Calculated properties

According to r2SCAN+rVV10 shifted to the HSE06 gap, orthorhombic K2CuGeBr5 in Cmc21, no. 36 has a refractive index in the long-wavelength limit of 1.98, a high-frequency relative permittivity of 3.92, a real part of the complex refractive index at 589 nm of 2.05, an optical birefringence (λ → ∞) of 0.062, a birefringence value (Δn) at λ = 589 nm of 0.076 and an optical absorption edge at 1 μm⁻¹ (direct transitions only) of 3.43 eV.
According to r2SCAN shifted to the HSE06 gap, tetragonal K2UGeO6 in P42/m, no. 84 has a refractive index in the long-wavelength limit of 1.76, a high-frequency relative permittivity of 3.11, a real part of the complex refractive index at 589 nm of 1.79, an optical birefringence (λ → ∞) of 0.063, a birefringence value (Δn) at λ = 589 nm of 0.061 and a Vd of 36.
According to r2SCAN+rVV10 shifted to the HSE06 gap, tetragonal BaSbSe2F in P4/nmm, no. 129 has a refractive index in the long-wavelength limit of 5.57, a high-frequency relative permittivity of 31.1, a real part of the complex refractive index at 589 nm of 2.69, an optical birefringence (λ → ∞) of 3.762, a birefringence value (Δn) at λ = 589 nm of 0.140 and an optical absorption edge at 1 μm⁻¹ (direct transitions only) of 0.31 eV.
At the r2SCAN+rVV10 shifted to the HSE06 gap level, monoclinic C10H18N8S2 in C2/c, no. 15 shows a refractive index in the long-wavelength limit of 1.71, a high-frequency relative permittivity of 2.94, a real part of the complex refractive index at 589 nm of 1.74, an optical birefringence (λ → ∞) of 0.180, a birefringence value (Δn) at λ = 589 nm of 0.199 and a Vd of 38.
According to r2SCAN+rVV10 shifted to the HSE06 gap, trigonal RbAgZrCl6 in P-31c, no. 163 has a refractive index in the long-wavelength limit of 1.75, a high-frequency relative permittivity of 3.05, a real part of the complex refractive index at 589 nm of 1.79, an optical birefringence (λ → ∞) of 0.033, a birefringence value (Δn) at λ = 589 nm of 0.042 and a Vd of 25.
At the r2SCAN+U shifted to the HSE06 gap level, ZrV3O9 in Cc shows a refractive index in the long-wavelength limit of 2.08, a high-frequency relative permittivity of 4.32, a real part of the complex refractive index at 589 nm of 2.57, an optical birefringence (λ → ∞) of 0.102, a birefringence value (Δn) at λ = 589 nm of 0.527 and an optical absorption edge at 1 μm⁻¹ (direct transitions only) of 2.04 eV.
According to r2SCAN shifted to the HSE06 gap+SOC, rhombohedral Cs4PbBr6 has a refractive index in the long-wavelength limit of 1.81, a high-frequency relative permittivity of 3.27, a real part of the complex refractive index at 589 nm of 1.87, an optical birefringence (λ → ∞) of 0.010, a birefringence value (Δn) at λ = 589 nm of 0.010 and a Vd of 18.
According to r2SCAN shifted to the HSE06 gap, trigonal Ho2O2S in P-3m1, no. 164 has a refractive index in the long-wavelength limit of 2.16, a high-frequency relative permittivity of 4.66, a real part of the complex refractive index at 589 nm of 2.21, an optical birefringence (λ → ∞) of 0.002, a birefringence value (Δn) at λ = 589 nm of 0.000 and a Vd of 31.
According to r2SCAN shifted to the HSE06 gap, monoclinic Li2ZrF6 in P21/c, no. 14 has a refractive index in the long-wavelength limit of 1.52, a high-frequency relative permittivity of 2.30, a real part of the complex refractive index at 589 nm of 1.53, an optical birefringence (λ → ∞) of 0.027, a birefringence value (Δn) at λ = 589 nm of 0.028 and a Vd of 85.
At the r2SCAN+rVV10 shifted to the HSE06 gap level, monoclinic Tl2TaBr2Cl4 in C2/m, no. 12 shows a refractive index in the long-wavelength limit of 2.13, a high-frequency relative permittivity of 4.53, a real part of the complex refractive index at 589 nm of 2.10, an optical birefringence (λ → ∞) of 0.018, a birefringence value (Δn) at λ = 589 nm of 0.083 and an optical absorption edge at 1 μm⁻¹ (direct transitions only) of 1.46 eV.
At the r2SCAN+rVV10 shifted to the HSE06 gap level, monoclinic Mn2Zr3Se8 in C2/m, no. 12 shows a refractive index in the long-wavelength limit of 3.21, a high-frequency relative permittivity of 10.3, a real part of the complex refractive index at 589 nm of 3.90, an optical birefringence (λ → ∞) of 0.156, a birefringence value (Δn) at λ = 589 nm of 0.455 and an optical absorption edge at 1 μm⁻¹ (direct transitions only) of 1.33 eV.
According to r2SCAN shifted to the HSE06 gap, orthorhombic TlBa2LaO5 in Cmc21, no. 36 has a refractive index in the long-wavelength limit of 2.10, a high-frequency relative permittivity of 4.42, a real part of the complex refractive index at 589 nm of 2.22, an optical birefringence (λ → ∞) of 0.026, a birefringence value (Δn) at λ = 589 nm of 0.038 and an optical absorption edge at 1 μm⁻¹ (direct transitions only) of 2.55 eV.
According to r2SCAN+U shifted to the HSE06 gap, tetragonal UGeO4 in I41/amd, no. 141 has a refractive index in the long-wavelength limit of 1.93, a high-frequency relative permittivity of 3.72, a real part of the complex refractive index at 589 nm of 1.96, an optical birefringence (λ → ∞) of 0.043, a birefringence value (Δn) at λ = 589 nm of 0.043 and a Vd of 35.
At the r2SCAN+rVV10 shifted to the HSE06 gap level, triclinic C14H26N2O12Zn in P-1, no. 2 shows a refractive index in the long-wavelength limit of 1.66, a high-frequency relative permittivity of 2.76, a real part of the complex refractive index at 589 nm of 1.69, an optical birefringence (λ → ∞) of 0.325, a birefringence value (Δn) at λ = 589 nm of 0.363 and a Vd of 29.
According to r2SCAN+rVV10 shifted to the HSE06 gap, monoclinic Cs2CePmSe4 in P2/m, no. 10 has a refractive index in the long-wavelength limit of 2.10, a high-frequency relative permittivity of 4.41, a real part of the complex refractive index at 589 nm of 2.17, an optical birefringence (λ → ∞) of 0.071, a birefringence value (Δn) at λ = 589 nm of 0.086 and an optical absorption edge at 1 μm⁻¹ (direct transitions only) of 3.01 eV.
At the r2SCAN shifted to the HSE06 gap level, CaGaAlS4 in Cmcm shows a refractive index in the long-wavelength limit of 2.14, a high-frequency relative permittivity of 4.60, a real part of the complex refractive index at 589 nm of 2.22, an optical birefringence (λ → ∞) of 0.075, a birefringence value (Δn) at λ = 589 nm of 0.080 and a Vd of 22.
At the r2SCAN shifted to the HSE06 gap level, CaSi7N10 in Pc shows a refractive index in the long-wavelength limit of 1.93, a high-frequency relative permittivity of 3.73, a real part of the complex refractive index at 589 nm of 1.96, an optical birefringence (λ → ∞) of 0.018, a birefringence value (Δn) at λ = 589 nm of 0.020 and a Vd of 43.
According to r2SCAN+rVV10 shifted to the HSE06 gap, triclinic C16H28N2O4 in P-1, no. 2 has a refractive index in the long-wavelength limit of 1.65, a high-frequency relative permittivity of 2.71, a real part of the complex refractive index at 589 nm of 1.67, an optical birefringence (λ → ∞) of 0.147, a birefringence value (Δn) at λ = 589 nm of 0.167 and a Vd of 34.
At the r2SCAN shifted to the HSE06 gap level, hexagonal Ca6CrN5 in P63/mcm, no. 193 shows a refractive index in the long-wavelength limit of 2.30, a high-frequency relative permittivity of 5.31, a real part of the complex refractive index at 589 nm of 2.62, an optical birefringence (λ → ∞) of 0.110, a birefringence value (Δn) at λ = 589 nm of 0.275 and an optical absorption edge at 1 μm⁻¹ (direct transitions only) of 2.02 eV.
According to r2SCAN shifted to the HSE06 gap, monoclinic CsBaCuF6 in C2/m, no. 12 has a refractive index in the long-wavelength limit of 1.56, a high-frequency relative permittivity of 2.43, a real part of the complex refractive index at 589 nm of 1.59, an optical birefringence (λ → ∞) of 0.079, a birefringence value (Δn) at λ = 589 nm of 0.094 and a Vd of 18.
According to r2SCAN+U shifted to the HSE06 gap, monoclinic CoTaO4 in P2/c, no. 13 has a refractive index in the long-wavelength limit of 2.37, a high-frequency relative permittivity of 5.64, a real part of the complex refractive index at 589 nm of 2.48, an optical birefringence (λ → ∞) of 0.096, a birefringence value (Δn) at λ = 589 nm of 0.114 and a Vd of 17.
At the r2SCAN shifted to the HSE06 gap level, Ca6CoN5 in P63/mcm shows a refractive index in the long-wavelength limit of 2.29, a high-frequency relative permittivity of 5.25, a real part of the complex refractive index at 589 nm of 2.51, an optical birefringence (λ → ∞) of 0.197, a birefringence value (Δn) at λ = 589 nm of 0.362 and an optical absorption edge at 1 μm⁻¹ (direct transitions only) of 2.21 eV.
According to r2SCAN+rVV10 shifted to the HSE06 gap, tetragonal Rb2HfBr2Cl4 in I4/mmm, no. 139 has a refractive index in the long-wavelength limit of 1.80, a high-frequency relative permittivity of 3.23, a real part of the complex refractive index at 589 nm of 1.84, an optical birefringence (λ → ∞) of 0.036, a birefringence value (Δn) at λ = 589 nm of 0.043 and a Vd of 29.
According to r2SCAN shifted to the HSE06 gap, Li4FePo3O12 in P2 has a refractive index in the long-wavelength limit of 2.52, a high-frequency relative permittivity of 6.36, a real part of the complex refractive index at 589 nm of 2.72, an optical birefringence (λ → ∞) of 0.302, a birefringence value (Δn) at λ = 589 nm of 0.584 and an optical absorption edge at 1 μm⁻¹ (direct transitions only) of 1.15 eV.
According to r2SCAN+rVV10 shifted to the HSE06 gap, triclinic C14H12Cl6Si2 in P-1, no. 2 has a refractive index in the long-wavelength limit of 1.77, a high-frequency relative permittivity of 3.12, a real part of the complex refractive index at 589 nm of 1.80, an optical birefringence (λ → ∞) of 0.242, a birefringence value (Δn) at λ = 589 nm of 0.271 and a Vd of 30.
According to r2SCAN shifted to the HSE06 gap, Ge5TeSe4 in C2/m has a refractive index in the long-wavelength limit of 6.67, a high-frequency relative permittivity of 44.5, a real part of the complex refractive index at 589 nm of 6.23, an optical birefringence (λ → ∞) of 0.278, a birefringence value (Δn) at λ = 589 nm of 0.301 and an optical absorption edge at 1 μm⁻¹ (direct transitions only) of 0.56 eV.
According to r2SCAN+rVV10 shifted to the HSE06 gap, monoclinic NbSeI3 in C2/c, no. 15 has a refractive index in the long-wavelength limit of 2.76, a high-frequency relative permittivity of 7.62, a real part of the complex refractive index at 589 nm of 3.47, an optical birefringence (λ → ∞) of 0.406, a birefringence value (Δn) at λ = 589 nm of 1.013 and an optical absorption edge at 1 μm⁻¹ (direct transitions only) of 1.64 eV.
At the r2SCAN shifted to the HSE06 gap level, monoclinic NaTl3Cu4Te2O12 in C2/m, no. 12 shows a refractive index in the long-wavelength limit of 2.11, a high-frequency relative permittivity of 4.44, a real part of the complex refractive index at 589 nm of 2.19, an optical birefringence (λ → ∞) of 0.191, a birefringence value (Δn) at λ = 589 nm of 0.237 and a Vd of 17.
According to r2SCAN+rVV10 shifted to the HSE06 gap, orthorhombic KYCdSe3 in Cmcm, no. 63 has a refractive index in the long-wavelength limit of 2.35, a high-frequency relative permittivity of 5.50, a real part of the complex refractive index at 589 nm of 2.50, an optical birefringence (λ → ∞) of 0.108, a birefringence value (Δn) at λ = 589 nm of 0.135 and a Vd of 11.
According to r2SCAN+rVV10 shifted to the HSE06 gap, orthorhombic K2PtICl3 in Amm2, no. 38 has a refractive index in the long-wavelength limit of 1.85, a high-frequency relative permittivity of 3.44, a real part of the complex refractive index at 589 nm of 1.91, an optical birefringence (λ → ∞) of 0.253, a birefringence value (Δn) at λ = 589 nm of 0.295 and an optical absorption edge at 1 μm⁻¹ (direct transitions only) of 3.61 eV.
According to r2SCAN+U shifted to the HSE06 gap, orthorhombic KGdNiO3 in Cmcm, no. 63 has a refractive index in the long-wavelength limit of 1.84, a high-frequency relative permittivity of 3.40, a real part of the complex refractive index at 589 nm of 1.89, an optical birefringence (λ → ∞) of 0.160, a birefringence value (Δn) at λ = 589 nm of 0.189 and a Vd of 25.
At the r2SCAN+rVV10 shifted to the HSE06 gap level, rhombohedral TlPuCl6 in R-3, no. 148 shows a refractive index in the long-wavelength limit of 2.45, a high-frequency relative permittivity of 6.02, a real part of the complex refractive index at 589 nm of 2.08, an optical birefringence (λ → ∞) of 0.021, a birefringence value (Δn) at λ = 589 nm of 0.066 and an optical absorption edge at 1 μm⁻¹ (direct transitions only) of 0.61 eV.